DFT results

formula  symmetry  system  theory  remark  result
orthorhombic diindium trioxide (In2O3)  Cmc21  (001) biaxial strain, ε = -1.5%  r2SCAN  doubtful  hole mass (harmonic mean over directions) 2.484 m_e
orthorhombic Hg2Mg2S3Te  Pmmm  -  rev-vdW-DF2  -  volume 21.8 Å³/atom
tetragonal RbCs3Se2  P-4m2  lattice parameters set to Cs3RbS2 values  B3PW91  -  calculated band gap 3.20 eV
Ba2Zr2N5  P4/mmm  -  SevenNet-0 (machine-learned potential)  without LO-TO splitting  highest zone-center phonon frequency 688 cm-1
orthorhombic Mn2Hf2N  Cmmm  lattice parameters set to Hf2Ti2N values  PBEsol+DMFT  -  largest lasting moment of a d shell in the paramagnet 3.290 μB; largest instantaneous moment of a d shell 3.521 μB
cubic In2PdRh  Fm-3m  -  HSE06  -  formation energy -0.65 eV/atom
orthorhombic AlIn7Sb8  Amm2  -  LDA  doubtful: it includes the strain energy of another functional's geometry  formation energy -0.08 eV/atom
CdIn2GeP4  I-42m  -  TM  -  hole mass (harmonic mean over directions) 0.187 m_e
tetragonal titanium orthosilicate (TiSiO4)  I41/a  +1.5% strain applied along the [110] axis  PBEsol  doubtful  mean electron effective mass 3.16 m_e
tetragonal Sn2Ga4FeSc2  I4/mmm  -  r2SCAN+SOC  doubtful  density of states within about 0.2 eV of the Fermi level 0.247 states/eV per atom
tetragonal Ag2LuO4  I41/a  -  r2SCAN  -  density 8.818 g/cm³; mean distance to the nearest neighbour 2.103 Å; lattice constant a 5.859 Å; lattice constant c 9.979 Å; mean distance from the Ag site to its 4 nearest neighbours 2.075 Å
rhombohedral tristrontium dibismuthide (Sr3Bi2)  R-3  -  r2SCAN  -  lattice constant a 9.934 Å; lattice constant c 21.31 Å; density 5.588 g/cm³; mean distance to the nearest neighbour 3.360 Å; shortest distance from Bi to another atom 3.314 Å